DFT results

crystal, symmetry, case, functional, remark, result, measured
Ba3Mg6Pt3Ag2Au, Fmm2, -, HSEsol, doubtful: it includes the strain energy of another functional's geometry, energy of mixing from BaMg2PtAu and BaMg2PtAg in the I4mm structure 0.139 meV/atom, -
monoclinic CoTi₂S₄, "C2/m, No. 12", "(001) face, 15.3 Å film", LDA, doubtful: it includes the strain energy of another functional's geometry, surface energy 1.83 J/m², -
2H-YCuO₂, -, -, sX-LDA, -, calculated widest gap near the Fermi level 4.067 eV; calculated gap between filled and empty levels 4.067 eV, YCuO2 (phase not stated): optical gap = 3.5 eV
Sc4Pd2AgIn, R-3m, "neutral Sc vacancy (8-fold site), 32-atom cell", r²SCAN, -, density of states within about 0.4 eV of the Fermi level 0.671 states/eV per atom, -
tetragonal La₂AuGe, "P4/mmm, No. 123", "In at the Au position, 1 in 8", PBEsol, -, lattice constant a 3.653 Å; lattice constant c 7.666 Å; mean distance from the doped site to its 8 nearest neighbours 3.333 Å; change in volume per atom 1.027 %, -
τ-MnAl, "P4/mmm, No. 123", "Ga at the Al position, 1 in 16", r2SCAN+rVV10, -, density of states within about 0.4 eV of the Fermi level 0.518 states/eV per atom; spin polarisation near the Fermi level -39.03 %; net spin moment of the cell 41.99 μB; largest spin moment on one atom 2.822 μB, -
ScHfPt6, P4/mmm, "neutral Hf-on-Sc antisite, 32-atom cell", SOGGA, -, density of states within about 0.4 eV of the Fermi level 0.404 states/eV per atom, -
monoclinic BaTiAs₂O₈, "C2/m, No. 12", "Ge at the As position, 1 in 8", MACE-MPA-0 (machine-learned potential), -, substitution energy -0.30 eV, -
trigonal CoPbO₆At, "P312, No. 149", "neutral interstitial F atom, 27-atom cell, from the pure elements", r²SCAN, -, formation energy -0.57 eV, -
trigonal SnPtS₄, "P-3m1, No. 164", "neutral native Sn interstitial, 36-atom cell", r2SCAN+D3(BJ), "doubtful: the moment doesn't fit the electron count, so bands are partly filled on this k-mesh", net spin moment of the cell 1.08 μB; largest spin moment on one atom 0.062 μB, -
tetragonal Sr₄Zn, "I4/m, No. 87", "(101) face, 11.2 Å film", WC, -, density of states within about 0.2 eV of the Fermi level 1.089 states/eV per atom, -
SnPbSeTe, I-4m2, -, rSCAN, doubtful: the cell and its end members may not have kept one structure, energy of mixing from Pb2SeTe and Sn2SeTe in the I41/amd structure 6.405 meV/atom, -
orthorhombic AgInTe₂, "Pna2₁, No. 33", "(010) face, 4.5 Å film", r²SCAN, -, ionization energy 5.65 eV, -
FeIrGa, P-62m, -, r²SCAN, -, elastic constant C13 100.9 GPa; elastic constant C33 287.5 GPa; elastic constant C44 54.84 GPa; largest spin moment on one atom 3.232 μB; Poisson's ratio (Hill average) 0.337; longitudinal speed of sound in a polycrystal 4.759 km/s, -
BiInSb6Te12, P1, "Cd substituting for Sb (site 4 of 6), 1 in 12", MS0, doubtful: it includes the strain energy of another functional's geometry, substitution energy -0.06 eV, -
MoPd7, I4/mmm, "(100) surface, 7.8 Å film", r²SCAN, -, surface energy 1.88 J/m², -
cubic Nb₃Sn, -, "Au at the Nb position, 1 in 24", LDA, -, density of states within about 0.4 eV of the Fermi level 0.958 states/eV per atom, -
Ta4NbMo2C7, Cm, "Mn substituting for Mo (site 1 of 2), 1 in 6", PBEsol, -, density of states within about 0.4 eV of the Fermi level 0.395 states/eV per atom; spin polarisation near the Fermi level 0.64 %; net spin moment of the cell 2.676 μB; largest spin moment on one atom 2.393 μB, -
orthorhombic Pd₂CuAl, "Pmmm, No. 47", -, HSEsol, -, volume 13.3 Å³ per atom, -
Zr₂O, -, "thin (010)-oriented layer, about 8 Å thick, with Sn for the outermost Zr", PBEsol, -, density of states within about 0.2 eV of the Fermi level 0.496 states/eV per atom, -
monoclinic MgZn₄Se₄Te, "Cm, No. 8", "(010) face, 8.2 Å film", r2SCAN+D3(BJ), -, calculated smallest direct gap 2.583 eV, -
Ti4MoBi, C2/m, -, MS-B86bl, doubtful: it includes the strain energy of another functional's geometry, formation energy -0.15 eV per atom, -
Cd2Hg2STe3, Pmm2, "neutral Cu interstitial, 32-atom cell, from the pure elements", HSE06, doubtful: it includes the strain energy of another functional's geometry, formation energy 1.40 eV, -
orthorhombic Ru₅Pt₃, "Cmm2, No. 35", "neutral Pt antisite on the Ru site (next to 6 Pt and 6 Ru), 32-atom cell, Ru-rich", HSE06, doubtful: it includes the strain energy of another functional's geometry, formation energy 0.03 eV, -